Simulation summary

Compound, Space group, Theory, net magnetization [T], Spin polarization at EF [%]
Ca3MgNi14, #160, r²SCAN, 0.30, -55